## TlVF8 in Amm2
GW (G0W0@r2SCAN) results
calculated energy gap: 4.07 eV

## InSbSe2 in R-3m
PET-OMat-S (machine-learned potential) results
lowest optical-branch frequency at the BZ center (negative for an imaginary mode): 37.65 cm^-1

## Sc3Ni2Hg in P4/mmm
PET-OMat-S (machine-learned potential) results
bulk modulus K: 93 GPa

## Bi8TeSe3P2 in Pm
r2SCAN+D3(BJ) results
average nearest-neighbor distance at the 6-coordinate P site: 2.921 Å

## ilmenite-type CaSnO3, [1-100], [11-20] shear strain component = +0.75%
BEEF-vdW results
calculated smallest valence-to-conduction band gap at the same k-point: 3.544 eV

## Ti2InN in P63/mmc
r2SCAN meta-GGA results
electronic density of states near the Fermi level (within about 0.2 eV): 0.533 states/eV per atom

## Ni5CuGa4 in P4/mmm
DFT (PBEsol) results
formation energy from the elements: -0.35 eV/atom

## Ag3CuSe2 in R32, -1% (11-20) biaxial strain
PET-OMAD-S (machine-learned potential) results
strain energy per atom: 1.216 meV atom⁻¹
direction-averaged in-plane stress σip (positive for tension): -1.002 GPa